DFT results

hybrid DFT (HSE06) run on V_O defect in the interface region of a-Al₂O₃ on a-SiO₂, mixed Al/Si coordination (1 Al, 1 Si), 0.1 Å inside a-SiO₂ from interface 2 (remark: one site in one model; a nearby site is lower; a lower state of another sort isn't counted; includes a wider rearrangement of the stack; not converged with the cell's size; this method missed its lab check) finished: (+2/0) charge transition level above the a-Al₂O₃ VBM = 1.74 eV, EC − Et (+2/0, a-Al₂O₃) = 3.70 eV, (+2/0) charge transition level above the a-SiO₂ VBM = 2.22 eV, EC − Et (+2/0, a-SiO₂) = 5.25 eV